DFT results

With r2SCAN with HSE06 band edges, we obtain for Sr vacancy in strontianite (SrCO3) (space group Pnma) (remark: further charges may be stable) a number of singly occupied orbitals in the -1 charge state of 1 and a number of singly occupied orbitals in the -2 charge state of 0.00.
Calculations on an Al dopant on a Hf site (Al$_\text{Hf}$) in Hf2 N2 S1 (space group Immm, #71) with r2SCAN with HSE06 band edges (remark: further charges may be stable) yield a (3+/1-) transition level above the valence band of 0.24 eV and a (3+/1-) transition level below the conduction band of 2.96 eV.
Calculations on an Ag2 Al1 Ga1 Te4(001) slab (space group I$\bar{4}$, #82) (top layer half a plane of AgGa, then 2 Te, from the bulk band edges) with HSE06 yield an ionization potential of 5.42 eV.
Calculations on a Fe2 Ge2 Y1(001) slab (space group I4/mmm, #139) (top layer Y, then Ge and, on the other side, top layer Ge, then 2 Fe) with r2SCAN yield a mean specific surface energy of 1.67 J/m2 and a mean direction-averaged surface stress (tensile positive) of 0.2 N/m.